Crystal	Space group	Functional	Energy spacing of the two uppermost valence bands [eV]
triclinic InAsSe3S	#1	r2SCAN+rVV10	0.27
monoclinic C13H21NO4S	#5	r2SCAN+rVV10	0.00
triclinic C12H14O4S3	#2	r2SCAN+rVV10	0.20
orthorhombic CaY2Te4	#63	r2SCAN+rVV10	0.13
CsCdAuTe2	Cmme	r2SCAN+rVV10	0.04
triclinic GaPTeSe3	#1	r2SCAN+rVV10	0.67
trigonal CsRbNaSb	#164	r2SCAN+rVV10	0.00
n = 2 Ruddlesden–Popper Ba3Hf2S7	-	r2SCAN+rVV10	0.03
trigonal AlH4	#162	r2SCAN+rVV10	0.00
monoclinic SrAgScSe3	#12	DFT (r2SCAN)	0.54
monoclinic LaGaTiO5	#15	DFT (r2SCAN)	0.01
orthorhombic Li2SO4	#63	DFT (r2SCAN)	0.45
triclinic Au2InAsSe4	#1	r2SCAN+rVV10	0.47
tetragonal ZnBeTe2	#115	r2SCAN+rVV10	0.00
Na2CaMgF6	P21/c	DFT (r2SCAN)	0.00
Cs3Tl3PbCl8	R-3m	r2SCAN+rVV10	0.00
CsTl2Bi2Cl9	P-3m1	r2SCAN+rVV10	1.08
C20H18I4N4O2	P-1	r2SCAN+rVV10	0.08
Rb2NaAlCl6	Fm-3m	r2SCAN+rVV10	0.00
cubic LiCu3ZrS4	#215	DFT (r2SCAN)	0.00
tetragonal In2GeS	#122	r2SCAN+rVV10	0.00
tetragonal NaAgAl2S4	#121	DFT (r2SCAN)	0.00
monoclinic C5H5BBrNO2	#14	r2SCAN+rVV10	0.00
triclinic C9H13N5S2	#2	r2SCAN+rVV10	0.07
tetragonal Ac2Ti2O5S2	#139	DFT (r2SCAN)	0.00
monoclinic LiGa2SbO6	#15	DFT (r2SCAN)	0.19
trigonal Y2GeCl2	#164	r2SCAN+rVV10	0.00
Nd(OH)2Cl	P21/m	DFT (r2SCAN)	0.05
trigonal Sr2(CN2)F2	#164	DFT (r2SCAN)	0.00
monoclinic CaAgScSe3	#11	DFT (r2SCAN)	0.37
monoclinic GeH3SBr3	#7	r2SCAN+rVV10	1.39
C7H8IN	P212121	r2SCAN+rVV10	0.00